First-principles data

In<sub>5</sub>N<sub>2</sub>P<sub>2</sub>As (No. 44) | TASK | theoretical minimum vertical band gap 0.473 eV